Calculations on the C54 titanium disilicide(001) surface (Fddd, orthorhombic) (8.5 Å film) with PBEsol yield a mean distance to the nearest neighbour of 2.504 Å, a distance between the film's outermost nuclei of 6.396 Å and a shortest distance between two atoms of 2.481 Å.

Calculations on the (010) surface of NbW2Mo2 (Fmmm) (6.7 Å film) with PBEsol yield a mean distance to the nearest neighbour of 2.691 Å, a distance between the film's outermost nuclei of 4.632 Å and a shortest distance between two atoms of 2.671 Å.

With PBEsol, we obtain for the BiLaOSe2(100) surface (P4/nmm, tetragonal) (8.2 Å film) a mean distance to the nearest neighbour of 2.511 Å, a distance between the film's outermost nuclei of 6.598 Å and a shortest distance between two atoms of 2.255 Å.

Calculations on the stannic sulfide(110) surface (Pa-3, cubic) (4.5 Å film) with PBE yield a mean distance to the nearest neighbour of 2.317 Å, a distance between the film's outermost nuclei of 4.045 Å and a shortest distance between two atoms of 2.063 Å.

Calculations on the (010) surface of FeB-type YNi (Pnma) (4.1 Å film) with PBEsol yield a mean distance to the nearest neighbour of 2.458 Å, a distance between the film's outermost nuclei of 2.090 Å and a shortest distance between two atoms of 2.291 Å.

Calculations on the (10-10) surface of AuCuSn2 (P-3m1) (3.7 Å film) with PBEsol yield a mean distance to the nearest neighbour of 2.611 Å, a distance between the film's outermost nuclei of 1.883 Å and a shortest distance between two atoms of 2.609 Å.

With r²SCAN, we obtain for a 2D form of Pb8Se5S3 a mean distance to the nearest neighbour of 2.741 Å, a height between the outermost atoms of 2.868 Å, a lattice constant a of 12.24 Å, a lattice constant b of 12.24 Å, a mean distance from Se to its 5 nearest neighbours of 3.015 Å and a mean distance from S to its 5 nearest neighbours of 2.970 Å.

With r²SCAN, we obtain for the (10-10) face of potassium hexafluorotitanate(IV) (P-3m1, trigonal) (14.8 Å film) a mean distance to the nearest neighbour of 2.065 Å, a distance between the film's outermost nuclei of 12.98 Å and a shortest distance between two atoms of 1.851 Å.